Computed values

[LDA] BaMgBiH (space group P3m1), (112̄0) slab, 12.0 Å film: electron affinity = 3.17 eV
[TASK] SbGaSe₂Te, isolated sheet (remark: doubtful): electron affinity = 4.47 eV
[r2SCAN+D3(BJ)] K₂IrO₄ (space group C2/m), (001) slab, 5.8 Å film: electron affinity = 3.03 eV
[TASK] CdSn2I6 (space group C2/m), sheet, 2 layers: electron affinity = 3.16 eV